r2SCAN predicts that indium aluminum gallium fluoride (In4AlGaF12) (C2/m, monoclinic) (remark: doubtful: the cell and its end members may not have kept one structure) has a mixing enthalpy with respect to C2/m In2AlF6 and C2/m In2GaF6 of -0.143 meV/atom.